{"formula": "transition state of the gas-phase protolysis Ti(N(CH3)2)4 + (CH3)3CNH2 → Ti((CH3)3CNH)(N(CH3)2)3 + HN(CH3)2", "case": "singlet PES", "xc": "ωB97X-D3(BJ)", "H-N distance (forming bond) [Å]": 1.25, "Mayer's bond order for the nascent hydrogen-nitrogen bond": 0.48}